Simulation summary

compound	case	theory	remark	areal density of O(film)–Ni(electrode) contacts [per nm²]	length of the shortest contact between oxygen in the film and nickel in the electrode [angstrom]	mean contact distance between the film's oxygen and the electrode's nickel atoms [angstrom]	areal density of Zr(film)–Ni(electrode) contacts [per nm²]	length of the shortest contact between zirconium in the film and nickel in the electrode [angstrom]	mean contact distance between the film's zirconium and the electrode's nickel atoms [angstrom]
shorted capacitor of monoclinic (P21/c) ZrO2 (001) between Ni(001) electrodes	8 cation planes thick, clamped to the polar phase's lattice, twofold axis a along the polar phase's long axis, fcc Ni strained to fit the film, abrupt single-domain model, at the wider of its two interfaces	r²SCAN+rVV10	not checked against measurements	11.3	1.93	1.96	26.3	2.60	3.14